Simulation summary

PtSn4 in No. 68 | r2SCAN meta-GGA | maximum first-shell Pt–neighbour separation r_max: 2.814 angstrom
PtNi2Cu3 in No. 38 | r2SCAN meta-GGA | maximum first-shell Pt–neighbour separation r_max: 2.608 angstrom
Zr8Pt4Zn3Hg in Immm, -1.5% biaxial strain in the (001) plane | r2SCAN meta-GGA | maximum first-shell Pt–neighbour separation r_max: 3.143 angstrom | strain along the (001) plane normal: 2.596 %
Pt5Cu7 in No. 8, -1.5% equibiaxial strain in (001) | r2SCAN meta-GGA | maximum first-shell Pt–neighbour separation r_max: 2.803 angstrom | strain along the (001) plane normal: 2.173 %
PtFe4Ni3 in No. 5, [100] axis strained uniaxially by +3% | DFT (PBEsol) | maximum first-shell Pt–neighbour separation r_max: 2.610 angstrom | mean lateral strain ε_lat: -0.935 %
Mo3Pt5 in No. 25, [100] axis strained uniaxially by +3.6% | r2SCAN meta-GGA | maximum first-shell Pt–neighbour separation r_max: 2.896 angstrom | mean lateral strain ε_lat: -1.245 %
Ti3Pt3Ge2Si in Imm2, +0.8% biaxial strain in the (001) plane | r2SCAN meta-GGA | maximum first-shell Pt–neighbour separation r_max: 2.619 angstrom | strain along the (001) plane normal: -0.937 %
SnPtO4 in No. 65, -0.75% equibiaxial strain in (100) | r2SCAN meta-GGA | maximum first-shell Pt–neighbour separation r_max: 2.004 angstrom | strain along the (100) plane normal: 0.263 %
SnPt3S3Se5 in No. 6, +2% equibiaxial strain in (001) | r2SCAN+D3(BJ) | maximum first-shell Pt–neighbour separation r_max: 2.539 angstrom | strain along the (001) plane normal: -3.652 %
TiNb5NiPt in No. 25 | r2SCAN meta-GGA | maximum first-shell Pt–neighbour separation r_max: 2.881 angstrom
CoPt3Ni4 in Imm2, +2% biaxial strain in the (100) plane | DFT (PBEsol) | maximum first-shell Pt–neighbour separation r_max: 2.739 angstrom | strain along the (100) plane normal: -2.591 %
Pt2Ni3B2 in No. 12, under 4.5 GPa | r2SCAN meta-GGA | maximum first-shell Pt–neighbour separation r_max: 2.215 angstrom | change in cell volume: -1.749 %
CePt in Cmcm | DFT (PBEsol) | maximum first-shell Pt–neighbour separation r_max: 3.152 angstrom
V3RhPt4 in No. 38, under 4 GPa | r2SCAN meta-GGA | maximum first-shell Pt–neighbour separation r_max: 2.794 angstrom | change in cell volume: -1.443 %
MoPt in No. 51, [100] axis strained uniaxially by -0.5% | r2SCAN meta-GGA | maximum first-shell Pt–neighbour separation r_max: 2.838 angstrom | mean lateral strain ε_lat: 0.123 %
B19 VPt, [100] axis strained uniaxially by +1.2% | r2SCAN meta-GGA | maximum first-shell Pt–neighbour separation r_max: 2.804 angstrom | mean lateral strain ε_lat: -0.316 %
CrPtPdNi in No. 10, -0.8% equibiaxial strain in (010) | DFT (PBEsol) | maximum first-shell Pt–neighbour separation r_max: 2.709 angstrom | strain along the (010) plane normal: 0.721 %
Ti3Co3NiPtAl2 in No. 8, [010] axis strained uniaxially by -3.6% | r2SCAN meta-GGA | maximum first-shell Pt–neighbour separation r_max: 3.263 angstrom | mean lateral strain ε_lat: 1.190 %
Fe2CoPt3 in No. 65, under 5 GPa | r2SCAN meta-GGA | maximum first-shell Pt–neighbour separation r_max: 2.697 angstrom | change in cell volume: -2.117 %
PdPt5 in No. 12, under 2.5 GPa | r2SCAN meta-GGA | maximum first-shell Pt–neighbour separation r_max: 2.803 angstrom | change in cell volume: -0.944 %
C16H12N2O8PtS4 in No. 2, under 4 GPa | r2SCAN+D3(BJ) | maximum first-shell Pt–neighbour separation r_max: 2.301 angstrom | change in cell volume: -13.71 %